Within PBEsol, Lu₂SbO₂ [I4/mmm] is found to have a density of states within about 0.2 eV of the Fermi energy of 0.122 states/eV per atom.
Pd₂AuSn [P4/mmm] was studied in HSE06 (remark: doubtful: it relaxed to a cell whose proportions differ from the given one's by over 8%), where its density of states within about 0.2 eV of the Fermi energy equals 0.311 states/eV per atom, its average electron speed at the Fermi level equals 7.488 10⁵ m/s, its G_VRH equals 27.90 GPa, its VRH-averaged elastic modulus E equals 78.76 GPa, its c11 equals 211.7 GPa and its c12 equals 81.03 GPa.